Formula, Space group, Theory, Remark, Lowest singlet exciton binding energy based on G0W0 quasiparticle energies [eV]
Ba2CdTe3 (barium cadmium telluride), "Pnma, No. 62", the Wannier-Mott model (on r2SCAN's masses and permittivity), by the Wannier-Mott model, 0.075
ordered Mg0.25Zn0.75S, "P-43m, No. 215", the Wannier-Mott model (on r2SCAN's masses and permittivity), by the Wannier-Mott model, 0.0803
Mg2HgZn2Se5 (magnesium mercury zinc selenide), "I-4m2, No. 119", the Wannier-Mott model (on r2SCAN's masses and permittivity), by the Wannier-Mott model, 0.0418